First-principles data

GGA-PBEsol predicts that Mn4FeCo3Al4 in I4mm has a magnetization M of 0.56 μB per atom.
PET-OMat-S (machine-learned potential) predicts that NbW3C4 in Fmm2 has an incompressibility of 348 GPa.
MS-B86bl predicts that an Y(Pt) (q = 0) center (site 4 of 4) in Y2Pt9Ag in P4/mmm (cell size N_atoms = 24) has an electronic DOS in a window of about ±0.4 eV centered on the Fermi energy of 0.595 states/eV per atom.
SG4 predicts that a (11-20)-oriented CaAu2Al surface in R-3m (4.5-Å-thick slab) (remark: doubtful: it includes the strain energy of another functional's geometry) has a surface formation energy of 0.98 J m-2.